First-principles data

| compound | symmetry | theory | bulk modulus B_0 [GPa] |
|---|---|---|---|
| tetragonal Al2 Sn1 Te1 | I-42d, tetragonal | GAM | 36 |